HSE06//r2SCAN+rVV10 gives the reaction OH(surface) + HF(g) → F(surface) + H2O(g) on Si(100)-(2×1) with one OH and one H on each dimer, all OH on the same side of the dimer row, after replacing 1.7 OH per nm² by F (1.18 nm² surface cell) (remark: r2SCAN+rVV10 missed its lab check on metals) a mean reaction energy between zero coverage and this coverage of -0.37 eV and an incremental reaction energy, averaged from 0.8 per nm² up to this coverage of -0.38 eV.

RPBE//r2SCAN+rVV10 gives the reaction Cl(g) → Cl(surface) on initially bare Al(100), after adsorbing 12.6 Cl per nm² (1.27 nm² cell) (remark: r2SCAN+rVV10 missed its lab check; a rebuilt layer, which a real surface needn't reach) a mean reaction energy between zero coverage and this coverage of -3.22 eV.

r2SCAN+rVV10 gives the reaction O(surface) + 2 HCl(g) → 2 Cl(surface) + H2O(g) on initially bare amorphous HfO₂ slab with 0.8 O/nm² removed and 2 Cl added in place of each (1.20 nm² surface cell) (remark: not checked against measurements; one patch of a glass that a learned potential made) a mean reaction energy between zero coverage and this coverage of -2.87 eV.

r2SCAN+rVV10 predicts that the reaction HF(g) → HF(surface, split or whole) on rearranged form of amorphous Al2O3 with OH, after adsorbing 0.9 HF per nm² (1.11 nm² cell) (remark: not checked against measurements; a rebuilt layer, which a real surface needn't reach; one patch of a glass that a learned potential made) has a mean reaction energy between zero coverage and this coverage of -1.93 eV.